Calculated properties

[BLYP] cadmium cyanamide (CdCN2) (#166): theoretical minimum direct band gap = 2.270 eV
[HSE06+D3(BJ)] zirconium trisulfide (ZrS3) (#11), +3% strain along the [010] axis, no transverse cell relaxation: theoretical minimum direct band gap = 2.175 eV, total energy per atom referenced to zero strain = 8.851 meV atom⁻¹, uniaxial stress σ (positive in tension) = 4.603 GPa [observed: unstrained ZrS3 (ZrSe3 type, P21/m): smallest direct gap 2.57 eV (single crystal, E perpendicular to b, optical absorption)]
[DSH] Ca2PbSe3 (#164): theoretical minimum direct band gap = 2.606 eV
[TASK] Mg2In2Se5 (#164): theoretical minimum direct band gap = 1.876 eV
[N12-SX] AlSb (F-43m): theoretical minimum direct band gap = 2.418 eV [observed: smallest direct gap 2.3 eV (zincblende, 0 K, at zone centre)]
[vdW-DF-C09] Li2ZnSiS2Te2 (C2): theoretical minimum direct band gap = 1.846 eV
[PBE0] MgCu2SnTe4 (#121): theoretical minimum direct band gap = 1.626 eV
[GW (G₀W₀@HSE06)] Sr2IrH5 (#107), uniaxial strain ∥ [001]: +3.6%: theoretical minimum direct band gap = 1.975 eV
[DD-r2SCANH] zinc sulfide (ZnS) (#160): theoretical minimum direct band gap = 3.900 eV [observed: ZnS (β, F-43m): band gap 3.6 eV (0 K)]
[DD-r2SCANH] InGa4P2As3 (#160), at 1 GPa: theoretical minimum direct band gap = 1.552 eV
[RS-DDH] LuSc2AlN4 (#160): theoretical minimum direct band gap = 2.280 eV
[HSE06 hybrid DFT] InAlBP3 (Cm), +2.4% uniaxial strain along [010], other dimensions held: theoretical minimum direct band gap = 1.478 eV